Crystal & Symmetry & System & Functional & Result \\
\hline
α-aluminum oxide & - & Ga-N pair (Ga$_\text{Al}$–N$_\text{O}$), charge +2, C1 symmetry, atom: the defect's N, with 1 O and 3 Al as neighbours & r2SCAN & highest local vibrational mode (LVM) frequency with only this atom allowed to move 700 cm⁻¹; second-highest vibrational wavenumber from the single-atom partial Hessian (all other atoms frozen) 586 cm⁻¹; lowest vibrational wavenumber from the single-atom partial Hessian (all other atoms frozen) 430 cm⁻¹ \\
4H-silicon carbide & No. 186 & B-F pair (B$_\text{C}$–F$_\text{i}$), 4H polytype, charge +4, Cs symmetry, atom: the defect's F, with 2 Si as neighbours & r2SCAN & highest local vibrational mode (LVM) frequency with only this atom allowed to move 464 cm⁻¹; second-highest vibrational wavenumber from the single-atom partial Hessian (all other atoms frozen) 271 cm⁻¹; lowest vibrational wavenumber from the single-atom partial Hessian (all other atoms frozen) 258 cm⁻¹ \\
bixbyite yttria & - & Si-O pair (Si$_\text{Y}$–O$_\text{i}$), charge -1, C1 symmetry, atom: the defect's Si, with 4 O as neighbours & r2SCAN & highest local vibrational mode (LVM) frequency with only this atom allowed to move 658 cm⁻¹; second-highest vibrational wavenumber from the single-atom partial Hessian (all other atoms frozen) 638 cm⁻¹; lowest vibrational wavenumber from the single-atom partial Hessian (all other atoms frozen) 621 cm⁻¹ \\
monoclinic zirconium dioxide & No. 14 & Ge-O pair (Ge$_\text{Zr}$–O$_\text{i}$), charge +2, at a 3-fold site of O, C1 symmetry, atom: the defect's O with the longer distance to its nearest O, with 1 O and 3 Zr as neighbours & r2SCAN & highest local vibrational mode (LVM) frequency with only this atom allowed to move 624 cm⁻¹; second-highest vibrational wavenumber from the single-atom partial Hessian (all other atoms frozen) 462 cm⁻¹; lowest vibrational wavenumber from the single-atom partial Hessian (all other atoms frozen) 293 cm⁻¹ \\
BN & F-43m & Be on B's site next to Si on B's site, charge 0, Cs symmetry, atom: the defect's Be, with 4 N as neighbours & PBEsol at r2SCAN's lattice & highest local vibrational mode (LVM) frequency with only this atom allowed to move 880 cm⁻¹ \\
baddeleyite-type hafnia & - & Si-W pair (Si$_\text{Hf}$–W$_\text{Hf}$), charge 0, C1 symmetry, atom: the defect's Si, with 4 O as neighbours & r2SCAN & highest local vibrational mode (LVM) frequency with only this atom allowed to move 620 cm⁻¹; second-highest vibrational wavenumber from the single-atom partial Hessian (all other atoms frozen) 596 cm⁻¹; lowest vibrational wavenumber from the single-atom partial Hessian (all other atoms frozen) 500 cm⁻¹ \\